antipolar orthorhombic Pbca HfO2 with a calcium cation fraction of 3.12% and a compensating oxygen-vacancy concentration of 1.56% of O sites, ε_xx = ε_yy = +3% referred to the polar phase's (111) plane, this phase's own lowest-energy orientation, one SQS realization, Hf31CaO63 by r2SCAN meta-GGA (remark: not checked against measurements) => pseudocubic lattice parameter, shortest axis 5.097 angstrom, intermediate-length cell edge in the pseudocubic setting 5.134 angstrom, max(a_pc, b_pc, c_pc) 5.308 angstrom
rock salt AlN with Zr on 18.8% of the cation sites and compensating vacancies on 6.25% of the cation sites, stress-free, one quasi-random Al36Zr9N48 cell by DFT-LDA (remark: the same calculation in r2SCAN+rVV10 missed its lab check) => relative energy with respect to the wurtzite phase 78.6 meV per formula unit